Computed values

At the r²SCAN+rVV10 level, the etch step F2(g) → F (on a further Ge) + F (on a further H), with the surface's Ge-Ge and Ge-H parted, which frees HF, with the surface's Ge-Ge formed (the first reaction of F2 near the Ge-Ge back bond of (*Ge)(*GeH)GeF2; once the site has reacted with 1 HF) on Ge(110) with a monolayer of H (one on each outermost Ge atom) (1.36 nm² cell) shows a change in the slab's outward dipole per simulation cell from the unreacted surface to the products before desorption of -0.23 e Å.
According to r²SCAN+rVV10, the etch step HCl(g) → Cl (on 1 Al) + H (on 1 O), with the surface's O-Al and O-Al parted (HCl splitting its H-Cl bond, starting over Al and O) on non-crystalline Al2O3 bearing 7.2 fluorine atoms per nm² (1.11 nm² cell) (remark: a surface atom is also pulled from its site; one patch of a glass that a learned potential made; the surface is metastable, as it has a lower form) has a change in the slab's outward dipole per simulation cell from the unreacted surface to the products before desorption of -0.09 e Å.
At the r²SCAN+rVV10 level, the etch step (*O)SiF3 + ClF3(g) → *OClF2 + SiF4(g) (ClF3 breaking the last Si-O back bond; once the site has reacted with 1 HF) on α-quartz SiO2(0001) with 9.7 F per nm² (1.44 nm² cell) (remark: the saddle covers only a later part of the step) shows an out-of-plane dipole change per cell at the transition state (relative to the surface before reaction, positive outwards) of -0.19 e Å.
According to r²SCAN+rVV10, the etch step (*N)2(*NH)SiCl + HF(g) + HF(g) → (*N)(*NH)SiClF + *NH + HF(g) (HF breaking the Si-N back bond (to *N), with a second HF as the proton's relay) on β-Si3N4(0001) with a mixed termination of 6.0 NH and 6.0 Cl per nm² (1.50 nm² cell) has an outward dipole difference per cell, μ_final − μ_initial, between the surfaces after and before the step, with any gaseous product desorbed of -0.08 e Å.